Within PET-OMat-S (machine-learned potential), orthorhombic C6 Hf1 Nb1 Ta4 (space group Cmmm) is found to have a shear modulus (Hill average) of 179.7 GPa, a Young's modulus (Hill average) of 447.5 GPa, a highest zone-centre vibration of the computed cell of 627.8 cm⁻¹ and an energy of mixing from Ta2NbC3 and Ta2HfC3 in the I4/mmm structure of 0.291 meV/atom. Within MACE-MPA-0+D3(BJ) (machine-learned potential), monoclinic Bi1 Sb1 Se1 Te2 (space group P21/m) is found to have a shear modulus (Hill average) of 17.75 GPa, a Young's modulus (Hill average) of 45.31 GPa and a Poisson's ratio (Hill average) of 0.277. Mg2TiSnO6 (space group R3) was studied in MACE-MPA-0+D3(BJ) (machine-learned potential), where its shear modulus (Hill average) equals 79.00 GPa, its Young's modulus (Hill average) equals 203.4 GPa, its elastic constant C11 equals 298.0 GPa, its elastic constant C12 equals 130.4 GPa, its elastic constant C13 equals 89.81 GPa and its elastic constant C33 equals 235.6 GPa. monoclinic Cd1 Mg1 S1 Se3 Zn2 (space group Cm) was studied in PET-OMat-S (machine-learned potential), where its shear modulus (Hill average) equals 21.02 GPa, its Young's modulus (Hill average) equals 55.53 GPa, its highest zone-centre vibration of the computed cell equals 321.6 cm⁻¹ and its energy of mixing from MgCdZn2Se4 and MgCdZn2S4 in the Cm structure equals -6.118 meV/atom. Within PET-MAD-S 1.6 (machine-learned potential), hexagonal Mg3 Sn1 (space group P63/mmc) is found to have a shear modulus (Hill average) of 16.81 GPa, a Young's modulus (Hill average) of 45.07 GPa, an elastic constant C11 of 74.26 GPa, an elastic constant C12 of 37.41 GPa, an elastic constant C13 of 31.46 GPa and an elastic constant C33 of 74.88 GPa. tetragonal As1 In2 Sb1 (space group P-4m2) was studied in optB88-vdW (remark: doubtful: the k-mesh, or the interpolation on it, may be too coarse), where its shear modulus (Hill average) equals 17.70 GPa, its Young's modulus (Hill average) equals 46.62 GPa, its Poisson's ratio (Hill average) equals 0.317, its longitudinal speed of sound in a polycrystal equals 3.523 km/s, its transverse speed of sound in a polycrystal equals 1.825 km/s and its elastic Debye temperature equals 189.1 K. Within PET-OMat-S+D3(BJ) (machine-learned potential), monoclinic N2 Sc1 Y1 (space group C2) is found to have a shear modulus (Hill average) of 134.7 GPa and a Young's modulus (Hill average) of 321.8 GPa. Within SevenNet-0 (machine-learned potential), trigonal Ba3 O9 Ru1 Sn2 (space group P-3m1) is found to have a shear modulus (Hill average) of 69.71 GPa, a Young's modulus (Hill average) of 178.8 GPa, a highest zone-centre vibration of the computed cell of 686.6 cm⁻¹ and an energy of mixing from BaSnO3 and BaRuO3 in the Pm-3m structure of 23.51 meV/atom. Within SevenNet-l3i5 (machine-learned potential), trigonal Co1 Cu1 (space group P-3m1) is found to have a shear modulus (Hill average) of 54.36 GPa, a Young's modulus (Hill average) of 149.6 GPa, an elastic constant C11 of 274.0 GPa, an elastic constant C12 of 183.2 GPa, an elastic constant C13 of 139.1 GPa and an elastic constant C33 of 334.2 GPa. Within MACE-MPA-0 (machine-learned potential), monoclinic In2 Na10 S1 Se7 (space group Pm) is found to have a shear modulus (Hill average) of 9.40 GPa, a Young's modulus (Hill average) of 24.59 GPa, a highest zone-centre vibration of the computed cell of 267.8 cm⁻¹, an energy of mixing from Na5InS4 and Na5InSe4 in the P21/m structure of -0.716 meV/atom, a Poisson's ratio (Hill average) of 0.308 and a longitudinal speed of sound in a polycrystal of 3.233 km/s. CoCu4 (space group C2/m) was studied in MACE-MPA-0 (machine-learned potential), where its shear modulus (Hill average) equals 55.40 GPa, its Young's modulus (Hill average) equals 146.9 GPa and its Poisson's ratio (Hill average) equals 0.325. monoclinic Se4 V1 Zr1 (space group Pc) was studied in MACE-MPA-0 (machine-learned potential), where its shear modulus (Hill average) equals 19.06 GPa and its Young's modulus (Hill average) equals 49.20 GPa. trigonal Ga1 In1 N2 (space group P3m1) was studied in SevenNet-0+D3(BJ) (machine-learned potential), where its shear modulus (Hill average) equals 62.97 GPa, its Young's modulus (Hill average) equals 166.1 GPa, its elastic constant C11 equals 234.3 GPa, its elastic constant C12 equals 113.9 GPa, its elastic constant C13 equals 97.28 GPa and its elastic constant C33 equals 291.4 GPa. Within r²SCAN, tetragonal Ge1 N8 Si5 (space group I-4) is found to have a shear modulus (Hill average) of 154.4 GPa, a Young's modulus (Hill average) of 387.6 GPa, an energy of mixing from Ge3N4 and Si3N4 in the I-43d structure of 4.124 meV/atom, a Poisson's ratio (Hill average) of 0.255, a Vickers hardness (empirical estimate) of 23.32 GPa and a longitudinal speed of sound in a polycrystal of 10.94 km/s. orthorhombic O4 Si1 Sn1 (space group C2221) was studied in SevenNet-0 (machine-learned potential), where its shear modulus (Hill average) equals 17.30 GPa and its Young's modulus (Hill average) equals 30.28 GPa. ScInAl2O6 (space group Cm) was studied in MACE-MPA-0+D3(BJ) (machine-learned potential), where its shear modulus (Hill average) equals 73.01 GPa, its Young's modulus (Hill average) equals 189.7 GPa, its highest zone-centre vibration of the computed cell equals 770.4 cm⁻¹, its energy of mixing from InAlO3 and ScAlO3 in the C2/m structure equals 7.260 meV/atom, its Poisson's ratio (Hill average) equals 0.299 and its longitudinal speed of sound in a polycrystal equals 7.592 km/s. Within GFN1-xTB (tight binding), trigonal C2 Si9 Sn1 (space group P3) is found to have a shear modulus (Hill average) of 53.03 GPa, a Young's modulus (Hill average) of 137.8 GPa, an elastic constant C11 of 199.1 GPa, an elastic constant C12 of 83.82 GPa, an elastic constant C13 of 62.47 GPa and an elastic constant C33 of 214.5 GPa. Within PET-OMAD-S (machine-learned potential), rhombohedral Ga1 P6 Sb1 (space group R3m) is found to have a shear modulus (Hill average) of 33.02 GPa, a Young's modulus (Hill average) of 82.07 GPa, an elastic constant C11 of 133.2 GPa, an elastic constant C12 of 41.46 GPa, an elastic constant C13 of 34.59 GPa and an elastic constant C33 of 50.12 GPa. monoclinic Cd2 Cl6 Zn1 (space group C2/m) was studied in PET-OMAD-S+D3(BJ) (machine-learned potential), where its shear modulus (Hill average) equals 13.07 GPa, its Young's modulus (Hill average) equals 33.63 GPa and its Poisson's ratio (Hill average) equals 0.287. Within SevenNet-l3i5 (machine-learned potential), orthorhombic Ge1 Hf1 O8 Si1 Sn1 (space group Pmmm) is found to have a shear modulus (Hill average) of 100.6 GPa, a Young's modulus (Hill average) of 260.7 GPa, a highest zone-centre vibration of the computed cell of 878.0 cm⁻¹, a Poisson's ratio (Hill average) of 0.296, a longitudinal speed of sound in a polycrystal of 7.211 km/s and a transverse speed of sound in a polycrystal of 3.885 km/s. Experiment gives Ru (P63/mmc) a Young's modulus of 430 GPa. Experiment gives Ru (hcp, P63/mmc) a shear modulus of 173 GPa (298 K, annealed) and a Poisson's ratio of 0.25. fcc ruthenium metal was studied in PET-OMAD-S (machine-learned potential), where its shear modulus (Hill average) equals 204.7 GPa, its Young's modulus (Hill average) equals 508.0 GPa, its elastic constant C11 equals 545.4 GPa, its elastic constant C12 equals 217.6 GPa, its elastic constant C44 equals 237.5 GPa and its Poisson's ratio (Hill average) equals 0.241. Within PET-MAD-S 1.6 (machine-learned potential), monoclinic Li1 P1 Se2 (space group Cc) is found to have a shear modulus (Hill average) of 15.23 GPa, a Young's modulus (Hill average) of 36.89 GPa, a highest zone-centre vibration of the computed cell of 399.1 cm⁻¹, a Poisson's ratio (Hill average) of 0.211, a longitudinal speed of sound in a polycrystal of 3.348 km/s and a transverse speed of sound in a polycrystal of 2.026 km/s. Within PET-OMat-S (machine-learned potential), orthorhombic Cd2 S5 Se1 Te2 Zn6 (space group Cmm2) is found to have a shear modulus (Hill average) of 24.40 GPa, a Young's modulus (Hill average) of 63.71 GPa, a highest zone-centre vibration of the computed cell of 287.6 cm⁻¹ and an energy of mixing from CdZn3Se3Te and CdZn3S3Te in the Pmm2 structure of 2.890 meV/atom. tetragonal Au8 Bi1 In3 Pd4 (space group I4/mmm) was studied in PET-MAD-S 1.6 (machine-learned potential), where its shear modulus (Hill average) equals 18.39 GPa, its Young's modulus (Hill average) equals 52.38 GPa, its highest zone-centre vibration of the computed cell equals 146.9 cm⁻¹ and its energy of mixing from Au2PdIn and Au2PdBi in the P4/mmm structure equals 6.846 meV/atom. monoclinic Al3 Co2 Cu2 In3 (space group Pm) was studied in PET-OMat-S (machine-learned potential), where its shear modulus (Hill average) equals 51.39 GPa, its Young's modulus (Hill average) equals 131.2 GPa and its highest zone-centre vibration of the computed cell equals 342.3 cm⁻¹. monoclinic Ge2 O6 Ti1 (space group C2) was studied in PBEsol, where its shear modulus (Hill average) equals 15.55 GPa, its Young's modulus (Hill average) equals 39.43 GPa, its highest zone-centre vibration of the computed cell equals 906.9 cm⁻¹, its energy of mixing from GeO2 and TiO2 in the P3121 structure equals -7.657 meV/atom, its Poisson's ratio (Hill average) equals 0.268 and its longitudinal speed of sound in a polycrystal equals 3.631 km/s. Within PET-OMat-S (machine-learned potential), hexagonal Al1 Ga1 La2 Ni8 (space group P-6m2) is found to have a shear modulus (Hill average) of 53.09 GPa, a Young's modulus (Hill average) of 139.5 GPa, an elastic constant C11 of 182.8 GPa, an elastic constant C12 of 94.86 GPa, an elastic constant C13 of 81.63 GPa and an elastic constant C33 of 248.5 GPa. In4Sb3P (space group P-43m) was studied in PBEsol (remark: doubtful), where its shear modulus (Hill average) equals 15.49 GPa, its Young's modulus (Hill average) equals 41.92 GPa, its highest zone-centre vibration of the computed cell equals 269.4 cm⁻¹, its Poisson's ratio (Hill average) equals 0.353, its Vickers hardness (empirical estimate) equals 2.340 GPa and its longitudinal speed of sound in a polycrystal equals 3.511 km/s. PdGa2Al2Ge (space group R3m) was studied in PET-OMat-S (machine-learned potential), where its shear modulus (Hill average) equals 19.30 GPa, its Young's modulus (Hill average) equals 53.07 GPa, its elastic constant C11 equals 109.5 GPa, its elastic constant C12 equals 70.85 GPa, its elastic constant C13 equals 47.79 GPa and its elastic constant C33 equals 92.71 GPa. tetragonal In2 P1 Sb1 (space group P-4m2) was studied in PBE (remark: doubtful), where its shear modulus (Hill average) equals 19.94 GPa, its Young's modulus (Hill average) equals 52.21 GPa, its Poisson's ratio (Hill average) equals 0.309, its longitudinal speed of sound in a polycrystal equals 3.769 km/s, its transverse speed of sound in a polycrystal equals 1.981 km/s and its elastic Debye temperature equals 209.4 K. Cd3ZnTe2Se2 (space group Cmm2) was studied in PBEsol, where its shear modulus (Hill average) equals 14.90 GPa, its Young's modulus (Hill average) equals 40.61 GPa, its highest zone-centre vibration of the computed cell equals 205.8 cm⁻¹, its energy of mixing from Cd3ZnSe4 and Cd3ZnTe4 in the P-43m structure equals 14.90 meV/atom, its Poisson's ratio (Hill average) equals 0.363 and its longitudinal speed of sound in a polycrystal equals 3.493 km/s. Within PBEsol, Sn2GeSeTe2 (space group P3m1) is found to have a shear modulus (Hill average) of 28.80 GPa, a Young's modulus (Hill average) of 70.65 GPa, an elastic constant C11 of 90.77 GPa and an elastic constant C12 of 22.01 GPa.